Computed values

According to DFT-r2SCAN, Cs2Pd5Se6 (space group R-3m) has a V/N of 24 A^3/atom.